* PdPtRuTa in Pmmm, orthorhombic, neutral Pt antisite on the Ta site, supercell size: 32 atoms: HSE DOS near EF (about ±0.4 eV) 0.584 states/eV per atom
* Ag2Au6InSb in C2: HSE DOS near EF (about ±0.4 eV) 0.222 states/eV per atom, mixing enthalpy with respect to C2/c AgAu3Sb and C2/c AgAu3In -6.653 meV per atom
* Rh3La in C2/m, monoclinic: HSE12s DOS near EF (about ±0.4 eV) 0.655 states/eV per atom
* ZnRhSb in F-43m, cubic, neutral Sb vacancy, supercell size: 24 atoms: optB88-vdW DOS near EF (about ±0.4 eV) 0.534 states/eV per atom
* FeRuSr2O6 in C2/m, monoclinic: GGA-PBEsol (remark: doubtful: the moment doesn't fit the electron count, so bands are partly filled on this k-mesh) DOS near EF (about ±0.4 eV) 0.515 states/eV per atom, spin polarisation of the electronic states near the Fermi level 29.43 %, maximum atom-resolved spin moment 2.776 Bohr magnetons
* AlMo2W in P4_2/mmc, tetragonal: AM05 DOS near EF (about ±0.4 eV) 0.425 states/eV per atom
* Nb3Sc2Ge3 in Amm2, orthorhombic, As dopant on a Ge site (site 2 of 4), site fraction 1/12: r²SCAN DOS near EF (about ±0.4 eV) 0.498 states/eV per atom
* NbHf2C3 in P-3m1, trigonal, neutral Hf vacancy, supercell size: 24 atoms: r²SCAN DOS near EF (about ±0.4 eV) 0.277 states/eV per atom